single rhodium adatom at an A-type step, with its square microfacet, on Ir(111) / transition-state theory on r2SCAN+rVV10 (remark: this method missed its lab check on barriers; the prefactor is assumed, and may be tenfold off) / per-path rate constant for interlayer exchange down the step at 25 °C: 0.54 s⁻¹ / per-path rate constant for interlayer exchange down the step at 100 °C: 190 s⁻¹ / per-path rate constant for interlayer exchange down the step at 250 °C: 160000 s⁻¹ / per-path rate constant for interlayer exchange down the step at 400 °C: 6.4e+06 s⁻¹
a single Cu adatom at a close-packed step, with Sn in every second site of its edge, of Cu(100) / transition-state theory on r2SCAN+rVV10 (remark: this method missed its lab check on barriers; the adatom is metastable, as it's lower once it enters or rearranges the surface; the added element's arrangement is assumed; the prefactor is assumed, and may be tenfold off) / per-path rate constant for interlayer exchange down the step at 25 °C: 2.7e+08 s⁻¹ / per-path rate constant for interlayer exchange down the step at 100 °C: 1.8e+09 s⁻¹ / per-path rate constant for interlayer exchange down the step at 250 °C: 1.6e+10 s⁻¹ / per-path rate constant for interlayer exchange down the step at 400 °C: 5.4e+10 s⁻¹
one adsorbed tungsten atom at a step with a triangular microfacet (B type) on the (111) surface of rhodium / transition-state theory on RPBE with PBEsol's prefactor (remark: the same calculation in r2SCAN+rVV10 missed its lab check on barriers; the adatom is metastable, as it's lower once it enters or rearranges the surface; the prefactor is assumed, and may be tenfold off; only a scale, as the barrier is under 3 kT) / per-path rate constant for interlayer exchange down the step at 100 °C: 2.2e+11 s⁻¹ / per-path rate constant for interlayer exchange down the step at 250 °C: 4.6e+11 s⁻¹ / per-path rate constant for interlayer exchange down the step at 400 °C: 6.8e+11 s⁻¹